| formula | space group | system | functional | result |
|---|---|---|---|---|
| Mg2SnPbS2Se2 | Cm | -2% uniaxial strain along [001] | r²SCAN | maximum distance from Pb to its first-shell neighbors 3.263 Å; average strain perpendicular to the loading direction 0.578 % |
| PbO | Imm2 | - | r²SCAN | maximum distance from Pb to its first-shell neighbors 2.655 Å |
| lead tin sulfide Pb3SnS4 | #12 | biaxial ε∥ = -1.5%, (001) plane | r²SCAN | maximum distance from Pb to its first-shell neighbors 3.013 Å; relative change in the (001) interplanar spacing 1.115 % |